When KTaW6Si6N18 [#12] is calculated with r²SCAN, the shear modulus G is 73 GPa and the modulus of elasticity is 186 GPa.
When TaAsS2 [#164] is calculated with r²SCAN, the shear modulus G is 23 GPa and the modulus of elasticity is 56 GPa.
We ran r²SCAN on Pd6Hg2Sb [#65] and found that its shear modulus G is 38 GPa and its modulus of elasticity is 104 GPa.
When In7As5Te3 [Cm] is calculated with r2SCAN+rVV10, the shear modulus G is 23 GPa and the modulus of elasticity is 58 GPa.
When Ta3WSi2 [#42] is calculated with r²SCAN, the shear modulus G is 118 GPa and the modulus of elasticity is 304 GPa.
When ScHfRe3Al [#186] is calculated with r²SCAN, the shear modulus G is 88 GPa and the modulus of elasticity is 232 GPa.
We ran r²SCAN on Rb2Sb4O11 [#12] and found that its shear modulus G is 43 GPa and its modulus of elasticity is 109 GPa.
We ran r2SCAN+rVV10 on Mg2ZnBeTe4 [#31] and found that its shear modulus G is 19 GPa and its modulus of elasticity is 50 GPa.